DFT results

## RaO in Fm-3m
r2SCAN meta-GGA results
modulus of rigidity: 32.3 GPa
modulus of elasticity in tension: 83.5 GPa
Poisson's coefficient ν: 0.29
mass density: 8.54 g/cm^3
bulk modulus of elasticity: 67.5 GPa
A^U: 0.05